DFT results

Task: estimate the HSE06 on r2SCAN geometries result for an O atom (bonded to 3 Ga; 2.90 Å from the defect) at interstitial H (charge -1; as a hydroxyl; nearest metals Ga at 2.4 Å, Ga at 2.5 Å, Ga at 2.6 Å, Ga at 2.6 Å and Ga at 2.9 Å) in Ga-Zn-O in the amorphous phase (Ga:Zn at. ratio 5:1) (remark: such values missed their lab check; a learned potential made the glass; metals trap two of the electrons; includes a lasting rearrangement of the glass).
Answer: quadrupole coupling C_Q of ¹⁷O 5.69 MHz

Task: estimate the LAK on r2SCAN geometries result for an O atom (bonded to 3 In and 1 Zn; 3.65 Å from the defect) at an O vacancy (charge +2; the missing O was bonded to 2 In and 1 Zn; nearest metals Zn at 1.9 Å, In at 2.2 Å, In at 2.3 Å, In at 3.2 Å and In at 3.5 Å) in amorphous In-Ga-Zn oxide (In:Ga:Zn = 10:1:1) (remark: such values missed their lab check; a learned potential made the glass; the sign means little, as η is near 1).
Answer: quadrupole coupling C_Q of ¹⁷O -1.78 MHz